Computed values

formula & space group & system & theory & remark & result \\
\hline
MgGa$_{2}$GeN$_{4}$ & I$\bar{4}$2m & - & HSE06 & - & theoretical band-gap energy 3.44 eV \\
VNbP2 & Pmc21 & - & PBEsol+DMFT & - & maximum long-time d-shell magnetic moment in the paramagnetic phase 0.247 μ_B; max. d-shell μ$_{inst}$ 1.878 μ_B; quasiparticle mass enhancement 1/Z 1.244 \\
LaPdCu4 & Cmmm & - & PBEsol & - & density of electronic states g(E) within roughly 0.2 eV on either side of the Fermi level 0.480 states/eV per atom; G$_{VRH}$ 46.80 GPa; aggregate Young's modulus Y (VRH) 124.8 GPa; isotropic Poisson ratio (VRH) 0.333; longitudinal sound velocity v$_{l}$ (polycrystalline) 4.590 km s⁻¹; polycrystalline transverse sound velocity 2.295 km s⁻¹ \\
Li$_{2}$SrCaAs$_{2}$ & P$\bar{3}$m1 & - & PBEsol & - & E$_{form}$ -1.05 eV/atom \\
AgZrPO$_{5}$ & C2/c & - & HLE16 & doubtful & orientationally averaged effective hole mass (harmonic average) 5.624 mₑ \\
HfZrVN$_{3}$ & P6$_{3}$mc & - & optB88-vdW & - & density of electronic states g(E) within roughly 0.4 eV on either side of the Fermi level 0.357 states/eV per atom \\
Pb$_{4}$S$_{3}$Se & Pmmm & - & PET-OMat-S (machine-learned potential) & - & G$_{VRH}$ 25.08 GPa; aggregate Young's modulus Y (VRH) 64.36 GPa; isotropic Poisson ratio (VRH) 0.283; longitudinal sound velocity v$_{l}$ (polycrystalline) 3.327 km s⁻¹; polycrystalline transverse sound velocity 1.830 km s⁻¹; θ$_{D}$ from elastic constants 200.4 K \\
CsSiSe$_{3}$ & P$\bar{1}$ & - & r2SCAN-L & - & average volume per atom 33.2 Å3/atom \\
Mg$_{4}$HgZnTe$_{6}$ & P3m1 & - & r²SCAN & doubtful: two programs disagree under PBEsol & average volume per atom 33.2 Å3/atom \\
Cd$_{3}$ZnSe$_{3}$Te & Pm & -2.4% biaxial strain in the (010) plane & r²SCAN & - & average volume per atom 28.1 Å3/atom \\
HfCuSi2 & P4/nmm & +1.2% biaxial strain in the (001) plane & r2SCAN+SOC & - & density of electronic states g(E) within roughly 0.2 eV on either side of the Fermi level 0.391 states/eV per atom; E$_{strain}$ 3.336 meV/atom; ⟨σ$_{∥}$⟩ (tension positive) 2.829 GPa \\
Mg4Cd2TeSe5 & P1 & - & HSE06 & - & theoretical band-gap energy 2.61 eV \\
Mg6ZnSe3Te4 & R3m & - & PBEsol & - & compression modulus 42 GPa \\
Ca$_{8}$Cu$_{3}$Ag & P422 & - & HSE06 & - & E$_{form}$ -0.08 eV/atom \\
NbPt$_{2}$ & Immm & +4.5% shear strain between [100] and [001] & HSE06 & - & density of electronic states g(E) within roughly 0.2 eV on either side of the Fermi level 0.414 states/eV per atom; mean Fermi speed 7.953 10⁵ m/s; E$_{strain}$ 8.134 meV/atom; τ 3.625 GPa \\
RbHgBiBr3Cl3 & P1 & - & MACE-MPA-0 (machine-learned potential) & - & compression modulus 6 GPa \\
Rb$_{2}$Pt$_{3}$Te$_{4}$ & Fmmm & - & r²SCAN & - & crystal density 7.174 g cm⁻³; mean NN distance 2.877 Å; lattice parameter a 6.883 Å; lattice parameter b 12.22 Å; lattice parameter c 13.94 Å; average nearest-neighbor distance at the 15-coordinate Rb site 3.969 Å \\
NaBaTa$_{2}$O$_{6}$ & P4/mmm & - & SevenNet-0 (machine-learned potential) & - & E$_{form}$ -2.80 eV/atom \\
Nb$_{2}$S$_{5}$ & C2/c & - & PBEsol+DMFT & - & maximum long-time d-shell magnetic moment in the paramagnetic phase 0.068 μ_B; max. d-shell μ$_{inst}$ 1.636 μ_B \\
La$_{4}$Mg$_{3}$Ga & R$\bar{3}$m & -1.5% uniaxial strain along [1-100] & r²SCAN & - & average volume per atom 29.8 Å3/atom \\
SrLi$_{2}$GeS$_{2}$Se$_{2}$ & C2 & +2% biaxial strain in the (001) plane & rev-vdW-DF2 & - & average volume per atom 23.3 Å3/atom \\
SrMg$_{3}$SnN$_{4}$ & Cm & +2.25% biaxial strain in the (001) plane & DD-r2SCANH & - & theoretical band-gap energy 2.62 eV \\
Ta$_{2}$Hf$_{2}$Ru & I4/mmm & - & MACE-MPA-0 (machine-learned potential) & - & average volume per atom 18.8 Å3/atom \\
VZrS3Te & P3m1 & - & OFR2 & - & magnetization M 0.19 Bohr magnetons per atom \\